Computed values

According to r2SCAN+rVV10, tetragonal Ca₄Se₃S (#123) has a centroid of the Ca-projected phonon DOS of 181 cm-1, a centroid of the Se-projected phonon DOS of 135 cm-1 and a centroid of the S-projected phonon DOS of 198 cm-1.
According to r2SCAN+rVV10, orthorhombic BaSm₂S₄ (#62) has a centroid of the Ba-projected phonon DOS of 91 cm-1, a centroid of the Sm-projected phonon DOS of 109 cm-1 and a centroid of the S-projected phonon DOS of 218 cm-1.
At the r2SCAN+U level, orthorhombic TmVO₃ shows a centroid of the Tm-projected phonon DOS of 129 cm-1, a centroid of the V-projected phonon DOS of 316 cm-1 and a centroid of the O-projected phonon DOS of 436 cm-1.
According to r2SCAN+rVV10, orthorhombic AsO₂ (#62) has a centroid of the As-projected phonon DOS of 270 cm-1 and a centroid of the O-projected phonon DOS of 466 cm-1.
At the DFT (r2SCAN) level, triclinic Ni₂GaSeS₂ (#1) shows a centroid of the Ni-projected phonon DOS of 161 cm-1, a centroid of the Ga-projected phonon DOS of 173 cm-1, a centroid of the Se-projected phonon DOS of 167 cm-1 and a centroid of the S-projected phonon DOS of 283 cm-1.
According to DFT (r2SCAN), cubic NbFeRuAl (#216) has a centroid of the Nb-projected phonon DOS of 211 cm-1, a centroid of the Fe-projected phonon DOS of 230 cm-1, a centroid of the Ru-projected phonon DOS of 204 cm-1 and a centroid of the Al-projected phonon DOS of 316 cm-1.
At the DFT (r2SCAN) level, triclinic Cu₂ZnSnSe₃S (#1) shows a centroid of the Cu-projected phonon DOS of 116 cm-1, a centroid of the Zn-projected phonon DOS of 142 cm-1, a centroid of the Sn-projected phonon DOS of 138 cm-1, a centroid of the Se-projected phonon DOS of 156 cm-1 and a centroid of the S-projected phonon DOS of 263 cm-1.
According to DFT (r2SCAN), AuCu3-type MgPd₃ has a centroid of the Mg-projected phonon DOS of 234 cm-1 and a centroid of the Pd-projected phonon DOS of 131 cm-1.